Simulation summary

alpha-cristobalite SiO2 (101) surface carrying 4.9 × 10¹⁴ single silanols/cm², band of the Si-O stretch of OH bonded to Si (mixed with the bend of OH bonded to Si; motion of the slab's own bonds; the lower in wavenumber of 2 such; one mode per cell) at the reacting site after the step O-H* + HfCp2Cl2 → O-Hf(C5H5)2Cl* + HCl, 1.6 nm² cell by PBEsol (remark: not checked against measurements; the product may have lower forms; rough, from few k-points) => infrared intensity (per cell, summed over both in-plane directions) 43 km/mol